wurtzite AlN (P63mc), Ti on Al's site, charge +1; PBEsol (partly with r2SCAN force constants) + T-matrix (remark: not checked against measurements; the defect's scattering is probably a little low; a charged defect's resonance can depend on the cell's size); frequency of the lowest phonon-scattering resonance, sharp or broad, determined from scattering phase shifts: 6.2 THz
aqueous [Ce(C6H5O7)(H2O)5]⁺, dodecahedral, singlet, ligand bound by 1 alcohol O and 2 carboxyl O, protonated at carboxyl O; ligand, in any protonation state: citrate; ωB97M-V/SMD//B3LYP-D4 with no outer waters; HOMO level: -10.113 eV; LUMO level (possibly a diffuse orbital): -1.889 eV; continuum solvation free energy ΔG_solv: -632.6 kJ/mol; dipole moment about the center of mass: 38.61 D
Si(001)/SiO₂ interface, Si dangling bond (backed by three Si, a centre of the Pb family) near the interface, 0.9 Å into the Si from interface 1, total charge 0, reaction: Si-H + H2O → Si-OH + H2; RPBE (remark: one path at one site in one model; not checked against measurements); backward barrier: 1.90 eV
Mo(110) surface with a 1/2 ML (2×1) oxygen overlayer in threefold sites, C atom (in C12H27HfO3; bonded to 3 H and C; one of 9 alike) of reacted Hf(OtBu)4 (split into C12H27HfO3 (on O) and C4H9O (on Mo)), surface coverage 0.55 nm⁻²; PBEsol ΔSCF on r2SCAN+rVV10 geometries (remark: not checked against measurements; other products may be lower); core-level C 1s binding-energy shift (relative to C bonded to 3 H and C in gaseous Hf(OtBu)4, after adding the adsorbate-free surface's work function): -0.32 eV
corundum (aluminum(III) oxide), Ga–Y complex (Ga_{Al}–Y_{Al}), charge -1, spin 1/2, about C1 symmetry, nucleus: O with 3 Al at 1.83 to 1.97 Å and 1 Ga at 1.88 Å, 1.88 Å from the atom with the most spin; DD-PBE0 on HSE06 geometries (remark: this charge is never the stable one); ¹⁷O isotropic hyperfine coupling constant: -57.3 MHz; ¹⁷O anisotropic HFCC A_aniso (A∥ = A_iso + 2A_aniso): -5.77 MHz; CQ(¹⁷O): 2.39 MHz; ∫(ρ↑ − ρ↓) dV over the atom's Voronoi cell: 0.034 electrons
CH₃* on Al/Ni-terminated NiAl(110) bearing 3.0 pre-adsorbed N,N′-dimethylacetamidinate (Me-amd) ligands per nm², 1.64 nm² cell, Me-amd: N,N'-dimethylacetamidinate; RPBE//rev-vdW-DF2 (remark: the same calculation in rev-vdW-DF2 missed its lab check on clean surfaces); adsorption energy, with more negative values meaning stronger binding: -0.59 eV
CaF2 (Fm-3m), O on F's site, net spin 0 μB at charge +1 and 1 μB at charge 0; hybrid DFT (HSE06); ΔQ (+1/0): 5.69 amu^½ Å; largest atomic displacement between the +1 and 0 charge states: 0.95 angstrom
the reaction SiH2I2* → SiH2I* + I* on Si-terminated PtSi(011) (axes b < a < c) precovered with 6.3 I per nm², 1.58 nm² cell; harmonic transition-state theory on r2SCAN+rVV10//rev-vdW-DF2 (remark: the same calculation in rev-vdW-DF2 missed its lab check on clean surfaces' barriers; the surface itself rearranges; the barrier may be too high, as the path starts above the reactants' lowest state; the layer rearranges into a higher form than its reference, and a lower one may exist); log10 k_fwd (s⁻¹) at 200 °C: -7.1; log10 k_fwd (s⁻¹) at 300 °C: -3.8; log10 k_fwd (s⁻¹) at 400 °C: -1.4; log10 of the reverse rate constant in s⁻¹ at 300 °C, per site at unit coverages: 6.7